First-principles data

Formula  Space group  System  Method  Remark  Result
ordered Ge0.2Si0.8C  I-4m2  at the lattice parameters of SnSi4C5  GFN1-xTB (tight binding)  -  hole mass (harmonic mean over directions) 0.689 m_e
Dy2V10Fe3  P4/mbm  -  PBE  -  volume 15.8 Å³/atom
SbVS4  P-6m2  -  PBE+D3(BJ)  -  volume 19.2 Å³/atom
LiNbS3  C2/m  -  LAK  -  hole mass (harmonic mean over directions) 0.407 m_e
ordered Sr0.5Ca0.5ZrO3  Pmm2  -  PBEsol  doubtful  hole mass (harmonic mean over directions) 1.820 m_e
LiBiBr4  -  sheet, +0.5% biaxial strain in its plane  PBEsol  -  calculated smallest direct gap 2.670 eV
ZrCl4  P2/c  -  LDA  -  calculated smallest direct gap 3.359 eV
antiperovskite NiFe3N  -  -  optB88-vdW  doubtful: it includes the strain energy of another functional's geometry  energy of formation -0.18 eV/atom